DFT results

ZnCu2Br4 [I-42m] was studied in GFN1-xTB (tight binding), where its electron effective mass equals 0.75 m_e.

Within SevenNet-0 (machine-learned potential), IrFe4 [I4/m] (+3% uniaxial strain along [110], other dimensions held) (remark: without LO-TO splitting) is found to have a top zone-centre optical mode of 303 cm⁻¹.

Zn2Ca3Sr [P4mm] was studied in PET-MAD-S 1.6 (machine-learned potential), where its formation energy per atom equals -0.1 eV per atom.

Be2Hf [P6/mmm] was studied in HSE06, where its DOS within ~0.2 eV of EF equals 0.403 states/eV per atom and its average Fermi velocity equals 6.613 10⁵ m/s.

Within r2SCAN, PbSiO4 [P2221] is found to have a cell volume per atom of 18 Å3/atom.

Ge2Sn5C [Pmm2] was studied in SOGGA, where its formation energy per atom equals 0.4 eV per atom.

Within OFR2, Cd3Mg2Te5 [R-3m] is found to have a DOS within ~0.2 eV of EF of 0.294 states/eV per atom.

Within TM, Au2ZnCl4 [I-4] (remark: doubtful: it relaxed to a cell whose proportions differ from the given one's by over 8%) is found to have an electron effective mass of 0.30 m_e.

Cd2SiGePAs3 [P1] was studied in r2SCAN (remark: without LO-TO splitting), where its top zone-centre optical mode equals 439 cm⁻¹.

Tl2HSeBr [P21/m] (+1.2% biaxial strain in the (001) plane) was studied in M05-2X, where its theoretical band gap equals 4.5 eV.

Ni2RuY3 [P4/mmm] was studied in PBEsol (remark: without LO-TO splitting), where its top zone-centre optical mode equals 204 cm⁻¹.

Ag3Au2 [R-3m] (on the lattice of Ni2Ag3) was studied in rVV10, where its theoretical band gap equals 0.0 eV.

As measured, Te2Bi2Se (R-3m) has a formation enthalpy of -112 kJ/mol. kawazulite (Te2Bi2Se) was studied in r2SCAN+D3(BJ), where its formation energy per atom equals -0.3 eV per atom.

Within optB88-vdW, NaYAs2O7 [C2] (remark: doubtful: it includes the strain energy of another functional's geometry) is found to have a formation energy per atom of -2.1 eV per atom.

Within PBEsol, Ga3PAsSb [P3m1] is found to have a shear modulus (VRH average) of 39.46 GPa, a Young's modulus E in the Hill approximation of 98.49 GPa, an elastic constant C11 of 123.7 GPa, an elastic constant C12 of 38.37 GPa, an elastic constant C13 of 31.67 GPa and an elastic constant C33 of 135.4 GPa.

PbCaSr2Te4 [P2/m] was studied in BEEF-vdW, where its bulk modulus B0 equals 33 GPa.